Simulation summary

cubic Y2O3 (Ia-3), Hf on Y's site next to Hf on Y's site, charge -1, spin 1/2, on the Y site with 6 O at a mean 2.28 Å and the Y site with 6 O at a mean 2.28 Å, about C1 symmetry, nucleus: O with 4 Y at 2.23 to 2.34 Å, 2.27 Å from the atom with the most spin / hybrid DFT (HSE06) / isotropic part of the ¹⁷O hyperfine tensor: -14.9 MHz / anisotropic ¹⁷O hyperfine coupling constant b (A∥ = a + 2b): -2.85 MHz / ¹⁷O quadrupolar coupling constant CQ: -0.68 MHz / ηQ: 0.40 / ∫(ρ↑ − ρ↓) dV over the atom's Voronoi cell: 0.055 electrons / spin-up minus spin-down s occupation in the atom's PAW sphere: 0.002 electrons
initially bare Ta(110), after adsorbing 13.0 O per nm², removal of one surface atom as TaO2(g), 0.92 nm² cell / r2SCAN+rVV10 (remark: not checked against measurements; an upper bound) / energy of removal at the most favourable site found, using surface ligands where any are needed: 8.36 eV